DFT results

Compound  Space group  Theory  Remark  E_form [eV per atom]
tetragonal CoHf4Zr  P4/mmm  r2SCAN+rVV10  -  -0.05
monoclinic Zn2BeTe2Se  Cm  GGA-PBEsol  -  -0.43
tetragonal InAsS4  I-4  RPA@r2SCAN  doubtful: it includes the strain energy of another functional's geometry  -0.43
monoclinic Bi2Ti6O  C2/m  DFT-LDA  doubtful: it includes the strain energy of another functional's geometry  -0.75
MgCaSTe  Amm2  vdW-DF-cx  doubtful: it includes the strain energy of another functional's geometry  -1.52
tetragonal tantalum digermanide  P4/nmm  GGA-PBEsol  -  -0.21
rhombohedral TiMgN2  R-3m  r2SCAN+D3(BJ)  -  -1.64
monoclinic C5H2BrI2N  P21/c  HSE06+D3(BJ)  -  0.08
hexagonal AlIrLu  P-62m  PET-OMat-S (machine-learned potential)  -  -0.98
tetragonal InFe6Sb  P4/mmm  PET-OMat-S (machine-learned potential)  -  0.14
tetragonal Zn2Ir2VTiMg2  P-4m2  HSE  -  -0.40
cubic Ga12Y  Fm-3m  optB86b-vdW  -  0.06
tetragonal ZnCoNb2  P4/mmm  GGA-PBEsol  -  -0.07
trigonal SnPbMgSe3  P3m1  MACE-MPA-0 (machine-learned potential)  -  -0.71
Cs5CuO2Te  P4/mmm  r2SCAN+rVV10  doubtful: it includes the strain energy of another functional's geometry  -1.24
trigonal Co6RhRu3  P3m1  r²SCAN  doubtful: it includes the strain energy of another functional's geometry  0.15
tetragonal NiCrYBaO5  P4mm  HSE  doubtful: it includes the strain energy of another functional's geometry  -2.55
orthorhombic PtSeO4  Cmcm  r²SCAN  -  -0.57
trigonal Nb2VSi2C5  P3m1  RPA@r2SCAN  -  0.12
cubic AgPdAu2  Fm-3m  r2SCAN-L  -  -0.09
Cd4MgS5  I-4m2  GGA-PBEsol  -  -0.78
Zn3Hg2S4Te  Imm2  GGA-PBEsol  -  -0.47
tetragonal MnNiSrGe2  I-4m2  MACE-MPA-0 (machine-learned potential)  -  -0.42
rhombohedral Bi3Ga7As2Sb2  R3m  r²SCAN  -  -0.16